Calculated properties

Formula	System	Theory	Remark	Result
bare Si(100) slab with p(2×2) dimer buckling	Ta atom (in C8H24N4Ta; bonded to 4 N, and to Si of the surface) of reacted Ta(NMe2)5 (split into C6H18N3Ta (on Si) and 2 × C2H6N (on Si)), surface concentration Γ = 0.85 nm⁻²	r2SCAN ΔSCF on r2SCAN+rVV10 geometries	its lab check passed, but had no case like this; its calibration, in a metal, may not carry over; other products may be lower; less sure, as electrons probably drifted into a level that the hole pulls down; less sure for a transition metal in a compound	core-level Ta 4f7/2 binding energy (from the vacuum level of the adsorbate-free surface, calibrated to one measured line) 30.18 eV
bond scission in a free As(CF3) molecule yielding As and CF3	-	CCSD(T)//ωB97X-D3(BJ)	not checked against measurements	bond dissociation energy at 0 K 2.23 eV
low-density amorphous InGaZnO4 (5.53 g/cm³)	O atom (bonded to 1 In, 2 Ga and 1 Zn; 3.83 Å from the defect) at interstitial H (charge +1; as a hydroxyl; nearest metals In at 2.6 Å, In at 2.6 Å, Zn at 2.8 Å, Ga at 3.0 Å and Ga at 3.0 Å)	LAK on r2SCAN geometries	such values missed their lab check; a learned potential made the glass	quadrupole coupling C_Q of ¹⁷O -1.10 MHz
Ru(0001) surface with a 1/4 ML p(2×2) oxygen adlayer in hcp hollow sites	O atom (bonded to H and C, and to Ru of the surface; donating an H bond to O) of intact adsorbed tBuOH, surface concentration Γ = 0.99 nm⁻²	PBEsol ΔSCF on r2SCAN+rVV10 geometries	its lab check passed, but had no case like this	core-level O 1s binding energy (from the Fermi level, calibrated to one measured line) 532.56 eV
amorphous SiO2 with 1.4 free OH per nm²	etch step (*O)SiF3 + HF(g) + H2O(g) → *OH + H2O(g) + SiF4(g) (HF breaking the last Si-O back bond, with H2O as the proton's relay; once the site has reacted with 2 HF), at the Si that starts bonded to F at 1.56, F at 1.57, F at 1.58 and O at 1.59 Å, whose 1.59 Å bond breaks, 1.45 nm² cell	r2SCAN+rVV10	one patch of a glass that a learned potential made; one site of one small amorphous model; the saddle covers only a later part of the step; the surface is metastable, as it has a lower form; charges from the smooth valence density	Bader charge of the reacting Si atom at the transition state 3.29 e; Bader charge of the reacting F atom at the transition state -0.84 e
bare Mo(110)	bis(tert-butylimido)bis(dimethylamido)molybdenum adsorbed on a full inhibitor layer of ethanol (bound by EtOH → C2H5O* + ½ H2; 5.9 per nm²), 1.54 nm² cell	r2SCAN+rVV10	not checked against measurements	molecular adsorption energy (negative if bound) -0.77 eV
a-HfO2 (6.7 OH/nm²)	reaction C4H9S* + H2O → BuSH + OH* at a full inhibitor layer of butanethiol (bound by BuSH + OH* → C4H9S* + H2O; 3.3 per nm²), slab cell with a surface area of 1.19 nm²	optB88-vdW//r2SCAN+rVV10	r2SCAN+rVV10 missed its lab check on layers' densities and losses; one patch of a glass that a learned potential made	reaction energy (from the separated reactants to the separated products) 0.39 eV
Cu(100) (clean surface)	surface Cu atom (bonded to 8 Cu, and to O of the adsorbate; 0.1 Å above the adsorbate-free surface's top heavy atom; one of 4 alike) beside reacted O3 (split into O (on Cu) and O2 (on Cu)), surface concentration Γ = 0.99 nm⁻²	RPBE ΔSCF on r2SCAN+rVV10 geometries	other products may be lower	core-level Cu 2p3/2 binding energy (from the Fermi level, calibrated to one measured line) 932.32 eV; core-level Cu 2p3/2 binding-energy shift (relative to the substrate's own line) -0.49 eV
initially clean β-Si3N4(10-10) surface after adsorption of 2.3 HCl molecules per nm²	A = 1.32 nm² per surface cell	r2SCAN+rVV10	a rebuilt layer, which a real surface needn't reach; from a provisional projection	mean Cl-Si ICOHP (added Cl bonded to 1 Si) -7.80 eV; mean Cl-Si bond order ICOBI (added Cl bonded to 1 Si) 0.88
the reaction cyclo[CH2CH2CH2CHCHCH]* → chd* + H* on Al-terminated RuAl(100)	chd: 1,3-cyclohexadiene	RPBE//rev-vdW-DF2	-	activation barrier from the adsorbed reactant 1.38 eV
a-InGaO (In:Ga = 1:5)	Ga atom (with a share of the trapped electrons; neighbours O at 1.88, 1.91 and 2.07 Å; nearest metal In at 2.81 Å; 1.28 Å from the defect) at an O vacancy (charge 0; the missing O was bonded to 1 In and 3 Ga; nearest metals Ga at 1.3 Å, In at 2.2 Å, Ga at 2.4 Å, Ga at 3.0 Å and In at 3.5 Å)	r²SCAN	not checked against measurements; a learned potential made the glass; with the core hole its sign may differ	initial-state Ga 1s binding-energy shift (relative to its element's mean in the defect-free film) 0.10 eV; initial-state Ga 1s binding-energy shift (relative to the same atom without the defect) -0.03 eV
amorphous In-Ga-Zn oxide (In:Ga:Zn = 1:1:2)	O atom (bonded to 1 In, 1 Ga and 1 Zn; 2.84 Å from the defect) at interstitial H (charge -1; as a hydroxyl; nearest metals Zn at 2.3 Å, Zn at 2.3 Å, Ga at 2.5 Å, Ga at 2.8 Å and In at 3.0 Å)	r²SCAN	such values missed their lab check; a learned potential made the glass; metals trap two of the electrons, and in HSE06 such forms are almost never as stable as charge +1	quadrupole coupling C_Q of ¹⁷O 4.70 MHz; field-gradient asymmetry η 0.57
amorphous In-Ga-Zn oxide (In:Ga:Zn = 1:1:4)	nearest metal to an H on metal at an O vacancy holding two H (charge 0)	r2SCAN ΔSCF	not checked against measurements; a learned potential made the glass; some sites include a lasting rearrangement of the glass	core-level Zn 2p binding-energy shift (relative to its element's mean in the defect-free film, mean over 5 sites where that is Zn) 0.20 eV; core-level Zn 2p binding-energy shift (relative to its element's mean in the defect-free film, lowest of 5 sites where that is Zn) -0.18 eV; core-level Zn 2p binding-energy shift (relative to its element's mean in the defect-free film, highest of 5 sites where that is Zn) 0.48 eV; scatter (1σ) of the core-level Zn 2p binding-energy shift (over 5 sites where that is Zn) 0.28 eV
a-GaZnO (Ga:Zn = 1:5)	Zn atom (neighbours O at 1.89, 1.98, 1.99 and 2.14 Å; H at 1.71 Å; nearest metal Zn at 2.77 Å; 1.71 Å from the defect) at interstitial H (charge 0; as H on metal; nearest metals Zn at 1.7 Å, Zn at 1.7 Å, Zn at 2.4 Å, Ga at 3.0 Å and Ga at 3.3 Å)	HSE06 on r2SCAN geometries	a learned potential made the glass; this form is never the stable one in HSE06	net s spin on the atom (in its PAW sphere) -0.013 electrons; net p spin on the atom (in its PAW sphere) -0.012 electrons; net d spin on the atom (in its PAW sphere) 0.093 electrons
process H2O2 + Si(OH)3(CH2SiH3) → H2O + Si(OH)3(OCH2SiH3) in the aqueous phase	un-ionized molecules at 1 M in pure water, without explicit solvation	LC-ωPBE-D3(BJ)/SMD//B3LYP-D4	checked against only a few measurements	Gibbs energy of reaction at 25 °C -303.7 kJ/mol
one Pd atom on free-standing pristine monolayer 1H-MoS2, at 4% biaxial tension	-	HSE06+rVV10 on r2SCAN+rVV10 geometries	not checked against measurements; assumes that the spin changes freely	barrier to pass through the sheet from where it lands 2.91 eV
cleavage of adsorbed CCCC into CCC* and C* at the PtSi(011) surface terminated by Si atoms (Miller indices for b < a < c)	-	RPBE//rev-vdW-DF2	not checked against measurements; the surface itself rearranges	reaction energy (each species adsorbed separately) 2.30 eV